Calculated properties

formula  symmetry  method  remark  enthalpy of mixing ΔH_mix from the P4/mmm end members TiCrIr₆ and TiCrRu₆ [meV/atom]
TiCrRu₂Ir₄  P4/mmm  DFT-LDA  doubtful: it includes the strain energy of another functional's geometry  -41.41